With DFT-r2SCAN, we obtain for tetragonal PtSnO4 in I4_1md an electron density of states mass of 0.79 m_e, an effective density of conduction states at 300 K of 1.8e+19 per cm³, a distance to the next conduction band of 0.00 eV, a hole mass of 2.8 m_e, a hole density of states mass of 4.3 m_e and an effective density of valence states at 300 K of 2.3e+20 per cm³.